Simulation summary

HCOOH adsorbed on Rh(111) precovered with 2.5 Me-amd per nm², 1.57 nm² cell, Me-amd: N,N'-dimethylacetamidinate
functional: rev-vdW-DF2
remark: this method missed its lab check on clean surfaces
chemisorption or physisorption energy (negative if bound): -0.89 eV

amorphous In-Ga-Zn oxide (In:Ga:Zn = 4:1:1), O atom (neighbours Ga at 1.83 Å (which has 4 O), Zn at 2.02 Å (4 O), In at 2.09 Å (5 O); 2.58 Å from the defect) at an O vacancy (charge +2; the missing O was bonded to 2 In, 1 Ga and 1 Zn; nearest metals Zn at 2.2 Å, Ga at 2.3 Å, In at 2.5 Å, In at 2.5 Å and Ga at 3.2 Å)
functional: r2SCAN ΔSCF
remark: not checked against measurements; a learned potential made the glass; includes a lasting rearrangement of the glass; without the cell's charged background, about 0.2 eV higher per unit of positive charge
ΔE_B(O 1s) with respect to the pristine-film O average: 0.40 eV

alpha-Al₂O₃ (space group R3̄c, #167), complex of a substitutional C impurity at the Al site and a substitutional Ga impurity at the Al site, charge +2, spin 1/2, about C1 symmetry, nucleus: O with 4 Al at 1.88 to 2.04 Å, 2.43 Å from the atom with the most spin
functional: PBEsol on HSE06 geometries
isotropic ¹⁷O hyperfine constant A_iso: -15.9 MHz
electron–nuclear dipolar coupling constant T for ¹⁷O (A∥ = A_iso + 2T): -31.6 MHz
nuclear quadrupole coupling constant of ¹⁷O: -1.46 MHz
∫(ρ↑ − ρ↓) dV over the atom's Voronoi cell: 0.195 electrons

normal spinel MgAl₂O₄, substitutional Y impurity at the Al site, in the growth that favours it most, with chemical potentials relative to the elements of -1.54 eV for Y and -0.12 eV for Al
functional: r2SCAN with HSE06 band edges
remark: not converged with the cell's size; not checked against measurements
formation energy at the VBM for charge state 0: 2.24 eV
formation energy at the VBM for charge state -1: 9.85 eV
energy of defect formation with the Fermi level at the gap centre: 2.24 eV

a free-standing (100) film of 6 cation layers cut from rutile (P42/mnm) TiO2, 2×2 cell, with 1 × (O replaced by 2 Cl) on each face per 54 Å² cell
functional: one-shot HSE06 on r2SCAN+rVV10 orbitals and geometries
remark: not checked against measurements
surface energy per unit area (mean of both faces, relative to the crystal and free HCl and H2O at 0 K): 0.60 J/m²
ΔE per O → 2 Cl exchange vs. the bare slab (HCl in, H₂O out, negative if favorable): -0.506 eV
change in ionization potential relative to the bare film (from the bulk VBM, averaged over both surfaces): 0.37 eV

W (space group Im-3m), step along [0-11] (that of faces tilted towards (100)) on the (211) surface, unreconstructed, one layer high, from the vicinal (311) surface with terraces 7.3 Å wide
functional: RPBE on rescaled PBEsol geometries
remark: such dipoles came out smaller than the few measured ones
step dipole per period along the edge (positive values lower the work function): 0.229 D

H interstitial defect in a-In-Ga-Sn-Zn-O (In:Ga:Sn:Zn = 2:1:1:2 at.), 145-atom sample no. 1, Fermi level at the conduction band minimum, against ½H2
functional: DD-PBE0
remark: a learned potential made the glass; the activation energy is too high, to judge by measurements on In-Ga-Zn oxides
formation plus migration energy for long-range diffusion, from the lowest-energy site, charge state +1: 0.71 eV

otherwise H-covered Ge(110), reaction SnCl3* + H* → SnCl2* + HCl(g) (elimination from an adsorbed fragment; the group's Cl leaves with the other site's H) at two bonded surface atoms (Ge-SnCl3 and Ge-H), 1.36 nm² cell
functional: rev-vdW-DF2//r2SCAN+rVV10
remark: not checked against measurements; the path's product lies well above the lowest
reaction energy with products at infinite separation: 1.53 eV

the reaction H2* → 2 H* on Ru(10-15) precovered with 2.4 Me-amd per nm², 1.69 nm² cell, Me-amd: N,N'-dimethylacetamidinate
functional: r2SCAN+rVV10//rev-vdW-DF2
remark: the same calculation in rev-vdW-DF2 missed its lab check on clean surfaces' barriers; an adsorbed state may be short-lived; it may split as it lands
E_TS − E_IS, with the adsorbed reactant as initial state: 0.23 eV

a-In–Ga–Zn–O with cation ratio In:Ga:Zn = 2:3:1, Ga atom (bonded to 5 O; 3.92 Å from the defect) at an O vacancy (charge 0; the missing O was bonded to 2 Ga and 1 Zn; nearest metals Ga at 1.6 Å, Ga at 1.7 Å, Zn at 2.7 Å, Ga at 3.4 Å and Zn at 3.5 Å)
functional: r²SCAN
remark: such values missed their lab check; a learned potential made the glass
NQCC C_Q for Ga-71: -9.3 MHz
asymmetry parameter of the nuclear quadrupole interaction: 0.44

a 4-atom Pd cluster on θ-TaN(0001), with a full layer of NH in the places of the next N, lowest form found, unreacted with the surface
functional: RPBE
remark: the same calculation in r2SCAN+rVV10 missed its lab check; a lower flat form between the capping groups may have been missed; rests on an intact structure that is metastable against reacting with the surface; a cluster changed between flat and heaped in this method; an idealized termination
ΔE of fission into supported clusters of size 2 and 2: 3.03 eV

InGaZnO₄ (space group P2/m, #10), complex of a substitutional W impurity at the In site and a vacant Ga site, with its cations ordered, on the In site with 6 O neighbours at a mean 2.19 Å, net spin 0 μB at charge 0 and 1 μB at charge -1, in a metastable form at charge 0
functional: HISS
remark: the same atoms are lower as another defect; such values missed their lab check
vertical photoionisation energy for electron release from charge state -1: 2.05 eV
vertical emission energy for radiative hole capture at charge state -1: 2.00 eV

zinc-blende GaAs (space group F4̄3m, #216), complex of an As-on-Ga antisite and a H interstitial defect, net spin 0 μB at charge +1 and 1 μB at charge 0, in a metastable form at charge +1
functional: HISS
remark: one charge is never the lowest (negative U); this method missed its lab check
(0/+) thermodynamic transition level above the valence band edge: 0.81 eV
(0/+) thermodynamic transition level below the conduction band edge: 0.91 eV

C₂H₆ on the (100) surface of iridium
functional: RPBE//rev-vdW-DF2
remark: the same calculation in rev-vdW-DF2 missed its lab check
chemisorption or physisorption energy (negative if bound): 0.21 eV
ΔE_form (ref. CH₄(g) and H₂(g)): 1.04 eV

wurtzite AlN (space group P63mc), Ge on Al's site next to S on N's site, charge -2, atom: Al with 3 N at 1.85 to 1.88 Å and 1 S at 2.22 Å, 2.2 Å from the defect
functional: r2SCAN ΔSCF
remark: such values missed their lab check, which had only other elements
E_B(Al 2p) − E_B(Al 2p, perfect crystal): -0.55 eV
initial-state contribution to the Al 2p core-level shift relative to the perfect crystal: -0.35 eV
screening contribution to the Al 2p binding-energy shift with respect to the pristine crystal: -0.20 eV

reaction Cu(P(CH3)3)(acac)* → Cu(CH3C(O)CHC(CH2)O)(P(CH3)3)* + H* on Al-terminated θ-CuAl2(001) precovered with 16.4 H per nm², 1.83 nm² cell, acac: acetylacetonate
functional: r2SCAN+rVV10//rev-vdW-DF2
remark: the same calculation in rev-vdW-DF2 missed its lab check on clean surfaces' barriers; the surface itself rearranges; a bond is so stretched that an adsorbate may be little more than its pieces; the layer rearranges into a higher form than its reference, and a lower one may exist; an adsorbed state may be short-lived; it may split as it lands; may include a further rebuilding of the surface; a lower path, on which other bonds change too, may exist
E_TS − E_IS, with the adsorbed reactant as initial state: 2.06 eV

one osmium atom adsorbed on a 1T-phase PtSe₂ monolayer
functional: HSE06//r2SCAN+rVV10
remark: the same calculation in r2SCAN+rVV10 missed its lab check on barriers; the adatom is metastable, as it's lower once it enters or rearranges the surface; it may sink or react before it hops; may depend on the cell and k-mesh; functionals disagree on its spin
activation energy for adatom hopping along the easiest direction: 1.054 eV

ordered Si₀.₅Ge₀.₅ (space group F4̄3m, #216), silicon recoil atom, bonded to 4 Ge, 144-atom cell at 0 K, kicked along [-1 0.15 0.55], 46° from pointing at a bonded neighbour, on a line that passes 1.1 Å from the Ge atom 4.5 Å ahead, one trajectory after a recoil of 29.7 eV
functional: r2SCAN molecular dynamics
instantaneous KE of the primary recoil (t = 3.97 fs): 27.90 eV
instantaneous KE of the primary recoil (t = 4.78 fs): 27.18 eV
instantaneous KE of the primary recoil (t = 7.29 fs): 24.81 eV
instantaneous KE of the primary recoil (t = 10.8 fs): 22.81 eV
instantaneous KE of the primary recoil (t = 16.22 fs): 22.19 eV
instantaneous KE of the primary recoil (t = 25.18 fs): 10.72 eV

HfSiO₄ in non-crystalline form, reaction Si-O + HCl → Si-Cl + H-O of one molecule with one Si-O bond, at one 1.62 Å bond picked as typical, with the attacked Si bonded to 4 O, and the leaving O to 2 Si at an angle of 138° to the bond
functional: rev-vdW-DF2 on r2SCAN+rVV10 geometries
remark: barely checked against measurements; a learned potential made the glass; other bonds change too; probably about 0.2 eV too low, to judge by coupled cluster on molecules; the search is unsure in glasses with a metal; the attacked bond doesn't fully break
relative TS energy ΔE_TS (w.r.t. the gas-phase reactant and guest-free glass): 1.83 eV

MFM capacitor at V = 0 (film: Pca21 Hf₀.₅Zr₀.₅O₂ (001), both electrodes: TiN (111) with N termination), 8 cation planes thick, ordered alloy, rock-salt TiN strained to fit the film, abrupt single-domain model, polarization counted from cubic fluorite, with 1/2 H added for each outermost cation at its top interface, polarized toward the top interface, planes counted from the interface that the polarization points away from
functional: r2SCAN+rVV10
remark: not checked against measurements; an electrode reconstructed
average Bader charge of the cations in cation plane 1: 2.62 e
average Bader charge of the cations in cation plane 2: 2.67 e
average Bader charge of the cations in cation plane 3: 2.67 e
average Bader charge of the cations in cation plane 4: 2.67 e
average Bader charge of the cations in cation plane 5: 2.67 e
average Bader charge of the cations in cation plane 6: 2.67 e

an extra O atom in amorphous TiB2, in one cell, at the most stable site, with nearby atoms B 1.47, Ti 1.96, Ti 1.97, Ti 2.04 Å away, without zero-point energy
functional: RPBE on rescaled r2SCAN geometries
remark: not checked against measurements; a learned potential made the glass
solution energy per atom at the most stable site relative to triplet O₂ gas: -2.95 eV

GaP (space group P6₃mc, #186), wurtzite structure, in tension along [0001], other stresses relaxed
functional: r²SCAN
true tensile stress at 1% strain: 1.81 GPa
true tensile stress at 2.5% strain: 4.47 GPa
true tensile stress at 5% strain: 8.42 GPa
true tensile stress at 7.5% strain: 11.8 GPa
true tensile stress at 10% strain: 14.4 GPa
true tensile stress at 12.5% strain: 15.9 GPa

reactant adduct in the vapor-phase ligand-exchange step SiH₃N(CH₃)₂ + TiCl₄ → SiH₂ClN(CH₃)₂ + TiHCl₃, singlet
functional: ωB97X-D3(BJ)
silicon–hydrogen distance for the bond that the reaction cleaves: 1.47 Å
silicon-hydrogen bond order from Mayer analysis for the bond that the reaction breaks: 0.97
titanium–chlorine distance for the bond that the reaction cleaves: 2.22 Å
titanium-chlorine bond order from Mayer analysis for the bond that the reaction breaks: 1.05
Si-Cl bond distance (bond that forms during the reaction): 3.16 Å
Mayer bond order of the Si–Cl bond formed in the reaction: 0.05

V_O–S complex near the a-SiO₂/a-InGaZnO₄ interface, 3.3 Å into the amorphous InGaZnO4 from interface 1
functional: r²SCAN
remark: one site in one model; a metastable level in HSE06; the glass itself may hold the carrier; includes a wider rearrangement of the stack; an unsure charge correction; its depth differs with its charge; the same calculation in HSE06 missed its lab check
E(+3/+2) − E_V, with E_V of amorphous InGaZnO₄: 0.55 eV

CHCNH₂* on Al/Cu-terminated η2-CuAl(001), Miller indices in the b < c < a setting
functional: optB88-vdW//rev-vdW-DF2
remark: the same calculation in rev-vdW-DF2 missed its lab check on binding energies
harmonic-oscillator adsorption free energy at 10 Pa, 200 °C: -1.33 eV
harmonic-oscillator adsorption free energy at 10 Pa, 300 °C: -1.05 eV
harmonic-oscillator adsorption free energy at 10 Pa, 400 °C: -0.77 eV

rutile GeO₂ (space group P4₂/mnm, #136), complex of a substitutional As impurity at the Ge site and a substitutional N impurity at the O site, charge +1, spin 1/2, about Cs symmetry, nucleus: As with 5 O at 1.81 to 1.86 Å and 1 N at 1.88 Å, part of the defect, 1.88 Å from the atom with the most spin
functional: DD-PBE0 on HSE06 geometries
⁷⁵As NQCC: -65.1 MHz
∫(ρ↑ − ρ↓) dV over the atom's Voronoi cell: -0.008 electrons

bare (100) surface of MgO, ordered monolayer of the thiol C4H10S (R-SH → RS* + H*, R = butyl, H* on a surface anion), 4.55 molecules per nm², 2 per cell
functional: rev-vdW-DF2
remark: this kind of calculation missed its lab check; such changes were mostly too negative; protons moved, so the layer isn't quite the equation's product
surface-dipole contribution to the work function change on coating (vacuum-level step, no band bending): 0.63 eV

a-In–Ga–Zn–O with cation ratio In:Ga:Zn = 3:2:1, O atom (neighbours Ga at 1.86 Å (which has 5 O), Ga at 1.90 Å (5 O), In at 2.27 Å (6 O)), defect-free, quenched sample 8, 1 eV broadening, energy scale calibrated to ZnO's measured peak
functional: LAK with a full core hole on r2SCAN geometries
remark: not checked against measurements; a learned potential made the glass
O K-edge absorption cross section at the 1st of 3 peaks: 0.90 Mb
X-ray absorption cross-section σ at the 2nd of 3 O K-edge peaks: 0.75 Mb
σ_abs at the 3rd of 3 O K-edge peaks: 0.90 Mb

C (space group Fd-3m), B on C's site next to Mg on C's site, charge -1, C3v symmetry
functional: HSE06 at r2SCAN's lattice
mean separation of the defect's boron atom from 3 neighbouring carbon atoms: 1.516 Å

Si-I, complex of substitutional Ge and substitutional Te, net spin 1 μB at charge +1 and 0 μB at charge 0
functional: HSE
remark: depends on the cell's size
mass-weighted lattice relaxation ΔQ between the +1 and 0 charge states: 0.39 amu^½ Å
maximum atomic displacement between charge states +1 and 0: 0.03 Å

VSi₂ (space group P6₂22, #180), sulfur trapped by the silicon vacancy
functional: r2SCAN+rVV10 on rescaled r2SCAN geometries
remark: not checked against measurements
log10 of the vacancy-to-host-atom ratio at which half of the sulfur is trapped at 100 °C: -94.1
log10 of the vacancy-to-host-atom ratio at which half of the sulfur is trapped at 400 °C: -52.5
log10 of the vacancy-to-host-atom ratio at which half of the sulfur is trapped at 800 °C: -33.2

surface step Si₃H₈* → SiH₃SiH₂SiH₂* + H* on the Ni termination of δ-Ni₂Si(100) (cell axes b < a < c) covered beforehand with 2.9 CH₂CHCH₂ per nm², 1.05 nm² cell
functional: r2SCAN+rVV10//rev-vdW-DF2
remark: the same calculation in rev-vdW-DF2 missed its lab check on clean surfaces' barriers; the layer rearranges into a higher form than its reference, and a lower one may exist; an adsorbate has partly split
reverse reaction barrier with respect to separately adsorbed products: 0.56 eV